DFT results

WTi2Si3Ge3 in C2
functional: PET-OMAD-S (machine-learned potential)
volume: 14.4 Å^3/atom

SnGe6Si in P3m1
functional: BLYP
DOS near E_F (about ±0.4 eV): 0.074 states/eV per atom

tantalum tetratelluride in P4/mcc, (110) surface, film thickness 9.4 Å
functional: PET-MAD-S 1.6 (machine-learned potential)
surface energy: 0.06 J m-2

Al5P3As2 in R3m, Ge substituting for As (site 1 of 2), 1 in 8
functional: PBEsol
energy of substitution: 1.75 eV

Pt6SiGe3 in C2/m
functional: r2SCAN
remark: doubtful: it includes the strain energy of another functional's geometry
E_mix (ref. Pt3Ge2 and Pt3Si2, both Cmcm): 8.548 meV/atom

In3P2As in Imm2, (010) surface, 6.4 Å film
functional: PBE
avg. NN distance r_NN: 2.579 angstrom
vertical distance between the film's topmost and bottommost nuclei: 4.705 angstrom
minimum atomic pair distance r_min: 2.546 angstrom

Zn2SnSiN4 in Pc
functional: MACE-MPA-0 (machine-learned potential)
ΔH_f: -0.41 eV per atom

CsRbO6Cl2 in R3m
functional: LDA
remark: doubtful: it includes the strain energy of another functional's geometry
ΔH_f: -1.05 eV per atom

SbAsO4, N_O defect (site 3 of 3) in a sheet, sublattice concentration 1/16
functional: PBEsol
theoretical largest E_g near the Fermi energy: 2.532 eV
theoretical energy separation between the highest filled and lowest empty states: 0.808 eV

Ni3PtCo2Si6 in Pm, neutral V_Ni defect (site 2 of 3), 24-atom host supercell, chemical potentials taken from the elemental phases
functional: BLYP
remark: doubtful: it includes the strain energy of another functional's geometry
E_f: 1.06 eV

CaPd5 in P6/mmm, Ti substituting for Ca, under +1.6% of biaxial strain in the (0001) plane, 1 in 6
functional: PBEsol
DOS near E_F (about ±0.4 eV): 0.883 states/eV per atom

Al7YN8 in Cmmm, C_N defect (site 2 of 3), 6.25% C substitution
functional: PBEsol
remark: doubtful: the moment doesn't fit the electron count, so bands are partly filled on this k-mesh
total spin magnetic moment of the cell: 0.741 μ_B
largest local magnetic moment (spin contribution): 0.179 μ_B